1T-TiS₂ monolayer, free-standing, with adjacent upper-face and lower-face S vacancies at minimum separation and one Ni atom was studied in r2SCAN+rVV10 (remark: not checked against measurements; the empty opening is metastable), where its energy barrier for passing through the monolayer from its lowest-energy site equals 1.75 eV.